Calculated properties

When a self-standing TiO2(001) film of 6 cationic layers derived from the bulk brookite structure (Miller indices referred to a 9.2 × 5.4 × 5.1 Å cell, 5 HF adsorbed per 50 Å² surface cell on each side) is calculated with PBEsol on r²SCAN+rVV10 geometries (remark: not checked against measurements; these methods wrongly put other TiO2 phases below rutile), the E − E(bulk P42/mnm rutile + free HF) at 0 K is -319.7 meV per cation and the energy of the parent bulk crystal relative to bulk rutile (P42/mnm) is -41.9 meV per cation.